DFT results

Q: What does SOGGA give for orthorhombic FeGe3Mn2 (space group Cmmm)?
A: The DOS within ~0.4 eV of E_F is 0.539 states/eV per atom, the electron spin polarization in an energy window around E_F is -22.38 % and the largest local spin magnetic moment μ_spin is 2.030 Bohr magnetons.

Q: What does hybrid DFT (HSE06) give for a neutral Rh-on-Cu antisite in LaRh2Cu4 (space group I4/mmm) (28-atom cell) (remark: doubtful: the cells may be in different spin or electronic states, so their differences needn't come from the stated change)?
A: The DOS within ~0.4 eV of E_F is 0.536 states/eV per atom.

Task: estimate the DFT-PBEsol result for Ti substituting for Al (site 1 of 2) in D022 Al3Ta (space group I4/mmm) (with 3.7% titanium).
Answer: DOS within ~0.4 eV of E_F 0.259 states/eV per atom

Task: estimate the r2SCAN+SOC result for vanadium substituting for W in cubic AgW3 (space group Pm-3m) (site fraction 1/24).
Answer: DOS within ~0.4 eV of E_F 0.614 states/eV per atom

Q: What does DFT (LDA) give for F substituting for O (site 3 of 4) in monoclinic Ge2O12Y5 (space group C2/m) (site fraction 1/24)?
A: The DOS within ~0.4 eV of E_F is 0.540 states/eV per atom.

Task: estimate the HISS result for neutral Fe on the Rh site in cubic CrFe4Rh (space group F-43m) (24-atom supercell).
Answer: DOS within ~0.4 eV of E_F 0.359 states/eV per atom, electron spin polarization in an energy window around E_F -20.36 %, total spin magnetic moment of the cell 65.3 Bohr magnetons and largest local spin magnetic moment μ_spin 3.555 Bohr magnetons

Task: estimate the DFT-PBEsol result for trigonal IrSiTi (space group P31m) (remark: doubtful: the average over energy may be far from the value at the Fermi level itself, and can even change the other way).
Answer: DOS within ~0.4 eV of E_F 0.659 states/eV per atom

Q: What does DFT-PBEsol give for D03 Fe3Ga?
A: The DOS within ~0.4 eV of E_F is 0.993 states/eV per atom, the electron spin polarization in an energy window around E_F is -24.18 % and the largest local spin magnetic moment μ_spin is 2.408 Bohr magnetons.
Experimentally, it has an ordered moment of 1.5 μB (for Fe, 298 K, site A).

Q: What does HSEsol give for the neutral Ga vacancy (next to 4 N) in trigonal Al3As2Ga3N4 (space group P3m1) (36-atom supercell)?
A: The DOS within ~0.4 eV of E_F is 0.077 states/eV per atom.

Task: estimate the MS1 result for Ru substituting for Fe (13-fold site) in cubic Al8Fe5 (space group I-43m) (site fraction 1/10).
Answer: DOS within ~0.4 eV of E_F 0.345 states/eV per atom, electron spin polarization in an energy window around E_F -34.56 %, total spin magnetic moment of the cell 16 Bohr magnetons and largest local spin magnetic moment μ_spin 2.355 Bohr magnetons

Q: What does DFT-PBEsol give for Sb substituting for Ta (site 1 of 2) in 4Hb-S2Ta (site fraction 1/12)?
A: The DOS within ~0.4 eV of E_F is 0.516 states/eV per atom.

Q: What does DFT-PBEsol give for Mn substituting for Cu (site 1 of 4) in Ag3Cu7 (space group R-3m) (14.3% Mn)?
A: The DOS within ~0.4 eV of E_F is 0.426 states/eV per atom, the electron spin polarization in an energy window around E_F is -14.65 %, the total spin magnetic moment of the cell is 3.238 Bohr magnetons and the largest local spin magnetic moment μ_spin is 3.085 Bohr magnetons.

Q: What does hybrid DFT (HSE06) give for Au substituting for Ag (next to 2 Ag and 11 Co) in Co5NiAg2 (space group Cm) (1 in 6) (remark: doubtful: the cells may be in different spin or electronic states, so their differences needn't come from the stated change)?
A: The DOS within ~0.4 eV of E_F is 0.256 states/eV per atom, the electron spin polarization in an energy window around E_F is -20.92 %, the total spin magnetic moment of the cell is 31.89 Bohr magnetons and the largest local spin magnetic moment μ_spin is 2.154 Bohr magnetons.

Q: What does MS0 give for neutral In on the Sb site (next to 6 In and 2 Sb) in orthorhombic AsIn6Sb5 (space group Amm2) (24-atom supercell)?
A: The DOS within ~0.4 eV of E_F is 0.377 states/eV per atom.

Q: What does DFT (r2SCAN) give for trigonal CGeHf3N (space group P-3m1)?
A: The DOS within ~0.4 eV of E_F is 0.297 states/eV per atom.

Task: estimate the r2SCAN+SOC result for a neutral Ge vacancy (next to 1 C) in Ge2Si2C (space group Cm) (50-atom cell).
Answer: DOS within ~0.4 eV of E_F 0.144 states/eV per atom